Calculated properties

## orthorhombic V3B4(001) on a cubic MgO(100) substrate
r2SCAN+rVV10 with HSE06 band edges results
remark: this method failed a lab check: a barrier's change between two metals on one substrate
n-type Schottky barrier height: 1.77 eV
p-type Schottky barrier height: 4.92 eV